amorphous 3:1:1 indium-gallium-zinc oxide, O atom (bonded to 2 In and 1 Ga; 3.15 Å from the defect) at interstitial H (charge -1; as a hydroxyl; nearest metals Ga at 2.4 Å, In at 2.5 Å, In at 2.6 Å, Ga at 2.9 Å and In at 3.1 Å) / LAK on r²SCAN geometries (remark: such values missed their lab check; a learned potential made the glass; it may ionize in a larger cell; metals trap two of the electrons, and in HSE06 such forms are almost never as stable as charge +1; includes a lasting rearrangement of the glass) / ¹⁷O NMR quadrupolar coupling parameter C_Q: 3.49 MHz
clean (101̄0) surface of AlN, neutral P atom on N's site, 1.23 nm² cell / r²SCAN+rVV10 / Bader charge of P in the top atomic layer: -2.20 e / q_Bader(P), second atomic layer: -2.29 e / Bader charge of the P atom in the third atomic layer: -2.37 e / Bader charge of the P atom in the fourth atomic layer: -2.36 e / Bader charge of the P atom in the sixth atomic layer: -2.37 e
Ta (space group Im-3m), randomly placed Cu atoms on Ta sites, 3.0 per 100 lattice sites, atoms at rest, averaged over directions / LDA + Kubo-Greenwood on PBEsol geometries / ρ_0: 13.7 uOhm cm / ratio of residual resistivity ρ_0 to defect content: 4.6 μΩ cm per % of sites
gallium zinc oxide (amorphous, 1 Ga per 1 Zn), Zn atom (bonded to 4 O at 1.88 to 2.12 Å), defect-free, quenched sample 8 / LAK on r²SCAN geometries (remark: such values missed their lab check; a learned potential made the glass) / C_Q(⁶⁷Zn): -26.0 MHz